With MS2, we obtain for In3GaSb2As2 (P3m1) a volume of 29.9 A^3/atom. With PBEsol, we obtain for TiCr2SiC4 (P3m1) a volume of 10.7 A^3/atom. Calculations on GdSc5TeO12 (P1) with MACE-MPA-0 (machine-learned potential) yield a volume of 12.2 A^3/atom. With PBEsol, we obtain for tetragonal AgAu5In2 (I4/mmm) a volume of 17.9 A^3/atom.